Computed values

Q: What does TM give for AgPtW (P4/nmm) (+1.2% biaxial strain in the (001) plane)?
A: The electronic density of states near the Fermi level (within about 0.2 eV) is 0.394 states/eV per atom, the strain energy per atom is 5.260 meV atom⁻¹ and the average of the two in-plane principal stresses (tension taken as positive) is 4.393 GPa.